DFT results

Neutral Va_Sb (site 1 of 2) in orthorhombic Al₅AsSb₄ (space group Imm2) (50-atom host supercell) was studied in HISS, where its theoretical occupied-unoccupied gap equals 0.561 eV, its net spin magnetization integrated over the cell equals 1 μB and its highest spin magnetic moment among all atomic sites equals 0.173 μB.

Sb_Sn (next to 6 Te) in tetragonal PbSSn₄Te₄ (space group I4/mmm) (12.5% Sb doping) was studied in r2SCAN, where its theoretical occupied-unoccupied gap equals 0.000 eV.

Within HSE12, neutral Va_Sn (8-fold site) in tetragonal HfO₈SiSn₂ (space group I-4m2) (48-atom host supercell) is found to have a theoretical occupied-unoccupied gap of 2.738 eV, a net spin magnetization integrated over the cell of 4 μB and a highest spin magnetic moment among all atomic sites of 0.434 μB.

Bi_Sn (next to 2 S and 4 Se) in tetragonal Pb₃S₄SeSn₂ (space group I4mm) (substitution level 1/10) was studied in HSE06, where its theoretical occupied-unoccupied gap equals 0.000 eV.

rhombohedral AlN₈Sc₇ (space group R-3m) was studied in LDA, where its theoretical occupied-unoccupied gap equals 0.000 eV.

Within mTASK, neutral Va_W in tetragonal Co₂Si₃W (space group P-4m2) (24-atom host supercell) is found to have a theoretical occupied-unoccupied gap of 0.000 eV.

Within vdW-DF2, trigonal STe₃W₂ (space group P-3m1) is found to have a theoretical occupied-unoccupied gap of 0.000 eV.

Within LDA, Zr_V in rhombohedral AlFe₄Si₂V (space group R-3m) (substitution level 1/4) is found to have a theoretical occupied-unoccupied gap of 0.000 eV.